1. 2×1-reconstructed Si(100) slab with both atoms of every dimer singly H-terminated, Si atom (in C3H7Cl2Si; bonded to C and 2 Cl, and to Si of the surface) of the adsorbed product of the step Si-H* + Si(nPr)Cl3 → Si-Si(nPr)Cl2* + HCl, adsorption density 0.85 nm⁻²: r²SCAN on r²SCAN+rVV10 geometries (remark: the product may have lower forms) ground-state Bader charge of Si 1.96 e, Si Bader charge (core-hole state, incl. hole charge) 1.11 e, adsorbate's uptake of Bader electrons in response to core ionisation (overstates the charge transfer) 0.69